Simulation summary

Crystal, Symmetry, System, Functional, Remark, Lowest zone-centre optic mode frequency (negative when imaginary) [1/cm]
K2PtH4, I4/mmm, -1.6% [100] uniaxial strain, GGA-PBEsol, -, 93.92
In2AlP2Sb, I-4m2, "(001) plane strained biaxially by +1.5%, remaining dimensions unchanged", PET-MAD-S 1.6 (machine-learned potential), -, 51.47
LiGaO2, Cmmm, -, GGA-PBEsol, -, 66.80
PtCu2, P-3m1, "(0001) plane strained biaxially by +1.5%, remaining dimensions unchanged", EAM (force field), -, 70.95
In2Ga3As3Bi2, R3m, -, PET-OMat-S (machine-learned potential), -, 12.78
In4TeSeS2, -, 2D form, SevenNet-l3i5 (machine-learned potential), -, 30.72
AlInO3, R3c, -3% [11-20] uniaxial strain, MACE-MPA-0 (machine-learned potential), -, 140.9
Co3Fe, Pm-3m, using the Pt3Fe cell parameters, GGA-PBEsol, -, 76.90
ordered Sn0.5Ge0.5Se, Pmc21, -, r2SCAN+rVV10, -, 34.31
HfZrN2O, Cm, -, MACE-MPA-0 (machine-learned potential), -, 57.14
ordered Ge0.25Si0.75, P3m1, (0001)-plane biaxial strain: -1.2%, PET-OMat-S (machine-learned potential), -, 93.11
ScGaAlInO6, R3, +1.5% [0001] uniaxial strain, DFT-LDA, -, 152.5
KHfPBr2, P-6m2, -, PW91, -, 54.00
Ga3BP3Sb, Pmm2, -, DFT-LDA, -, 21.38
InSe, -, 2D form, r²SCAN, -, 66.19
Ba2ZrSnO6, Fm-3m, -, GGA-PBEsol, doubtful: two programs disagree under PBEsol, 34.59